Computed values

monoclinic ZrRb₂ClI₃Br₂ in Cm, monoclinic by r2SCAN -> mean distance from Rb to its 10 nearest neighbours 3.858 Å